Crystal; Symmetry; Method; Result
Ba₃As₂; R3̄c; r²SCAN+rVV10; "electron density of states mass 0.27 m_e; effective density of conduction states at 300 K 3.5e+18 per cm³; distance to the next conduction band 1.06 eV; hole mass 1.9 m_e; hole density of states mass 6.0 m_e; effective density of valence states at 300 K 3.7e+20 per cm³"
BaSc₂Se₄; Pnma; r²SCAN+rVV10; "electron density of states mass 0.69 m_e; effective density of conduction states at 300 K 1.4e+19 per cm³; distance to the next conduction band 0.19 eV; hole mass 0.64 m_e; hole density of states mass 0.92 m_e; effective density of valence states at 300 K 2.2e+19 per cm³"
CaPuCl6; R-3; r²SCAN+rVV10; "electron density of states mass 11 m_e; effective density of conduction states at 300 K 8.9e+20 per cm³; distance to the next conduction band of its spin 0.31 eV; distance to the conduction bottom of the other spin 1.05 eV; hole mass 3.6 m_e; hole density of states mass 2.4 m_e"
C₈H₈Cl₂CoN₄; I4₁22; r²SCAN+rVV10; "electron density of states mass 18 m_e; effective density of conduction states at 300 K 2e+21 per cm³; distance to the next conduction band of its spin 0.37 eV; hole density of states mass 23 m_e; effective density of valence states at 300 K 2.8e+21 per cm³; distance to the next valence band of its spin 0.17 eV"
LiTaO₃; C2/m; DFT (r2SCAN); "electron density of states mass 3.6 m_e; effective density of conduction states at 300 K 1.7e+20 per cm³; distance to the next conduction band 0.62 eV; hole mass 9.0 m_e; hole density of states mass 9.3 m_e; effective density of valence states at 300 K 7.2e+20 per cm³"
AgIrS₂; P2/c; DFT (r2SCAN); "electron density of states mass 0.70 m_e; effective density of conduction states at 300 K 1.5e+19 per cm³; distance to the next conduction band 0.31 eV; hole mass 0.50 m_e; hole density of states mass 0.62 m_e; effective density of valence states at 300 K 1.2e+19 per cm³"
MnFeP₄O₁₂; C2/c; r²SCAN+U; "electron density of states mass 25 m_e; effective density of conduction states at 300 K 3.2e+21 per cm³; distance to the next conduction band of its spin 0.00 eV; hole density of states mass 23 m_e; effective density of valence states at 300 K 2.7e+21 per cm³; distance to the next valence band of its spin 0.00 eV"
olivine-type Li₂ZnCl₄; -; DFT (r2SCAN); "electron density of states mass 0.57 m_e; effective density of conduction states at 300 K 1.1e+19 per cm³; distance to the next conduction band 0.48 eV; hole mass 3.1 m_e; hole density of states mass 4.1 m_e; effective density of valence states at 300 K 2.1e+20 per cm³"
ZnP2O6; Cc; DFT (r2SCAN); "electron density of states mass 0.52 m_e; effective density of conduction states at 300 K 9.3e+18 per cm³; distance to the next conduction band 0.40 eV; hole mass 12 m_e; hole density of states mass 11 m_e; effective density of valence states at 300 K 8.7e+20 per cm³"
Ba₂UN₃; Cmme; DFT (r2SCAN); "electron density of states mass 1.1 m_e; effective density of conduction states at 300 K 2.8e+19 per cm³; distance to the next conduction band of its spin 0.29 eV; hole mass 1.2 m_e; hole density of states mass 1.7 m_e; effective density of valence states at 300 K 5.7e+19 per cm³"
Na₂Mg(SeO₄)₂·2H₂O; P1̄; DFT (r2SCAN); "electron density of states mass 0.55 m_e; effective density of conduction states at 300 K 1e+19 per cm³; distance to the next conduction band 1.23 eV; hole mass 6.9 m_e; hole density of states mass 7.2 m_e; effective density of valence states at 300 K 4.9e+20 per cm³"
Na₂CuMgBr₅; Cmc2₁; r²SCAN+rVV10; "electron density of states mass 0.30 m_e; effective density of conduction states at 300 K 4e+18 per cm³; distance to the next conduction band 1.21 eV; hole mass 3.5 m_e; hole density of states mass 4.7 m_e; effective density of valence states at 300 K 2.5e+20 per cm³"